With r²SCAN+rVV10, we obtain for a Ta atom (bonded to 5 F, and to 3 O of the surface) of intact adsorbed TaF5 on bare α-Al2O3(0001) (coverage 0.73 per nm²) a shortest Ta–F bond length of 1.86 Å, a Ta-F bond length (max) of 2.17 Å, a shortest Ta–O_surf bond distance of 2.09 Å, a largest Ta(adsorbate)–O(surface) bond distance of 2.22 Å and a height above the topmost non-hydrogen atom of the adsorbate-free surface of 1.5 Å.

Calculations on a Ta atom (bonded to 5 F, and to O of the surface) of intact adsorbed TaF5 on Si(100)(2×1) with 0.5 ML OH and 0.5 ML H paired on each dimer, with OH confined to one side of the row (at a coverage of 0.85/nm²) with r²SCAN+rVV10 (remark: the surface is metastable, as it has a lower form) yield a shortest Ta–F bond length of 1.85 Å, a Ta-F bond length (max) of 1.92 Å, a Ta–O bond length to the surface of 2.16 Å and a height above the topmost non-hydrogen atom of the adsorbate-free surface of 1.5 Å.